β-gallium sesquioxide (C2/m), nearest-neighbor Be(Ga)–Ge(Ga) pair, charge +1, spin 1/2, on the Ga site with 4 O at a mean 1.84 Å and the Ga site with 4 O at a mean 1.84 Å, about C1 symmetry, nucleus: Ga with 6 O at 1.94 to 2.09 Å, 4.17 Å from the atom with the most spin
functional: DD-PBE0 on HSE06 geometries
⁶⁹Ga quadrupolar coupling constant C_Q: 9.50 MHz
N↑ − N↓ in the atom's Voronoi cell: 0.000 electrons

wurtzite gallium mononitride (P6_3mc), point defect Pt(i), charge +3, spin 1/2, about C1 symmetry, nucleus: Ga with 4 N at 1.82 to 2.08 Å and 1 Pt at 2.40 Å, 2.4 Å from the atom with the most spin
functional: HSE06
remark: this charge is never the stable one
⁶⁹Ga quadrupolar coupling constant C_Q: -60.5 MHz
asymmetry parameter η: 0.21
N↑ − N↓ in the atom's Voronoi cell: -0.005 electrons
s contribution to the site's PAW-sphere spin magnetisation: -0.002 electrons
local p-channel spin population (PAW-sphere projection): -0.002 electrons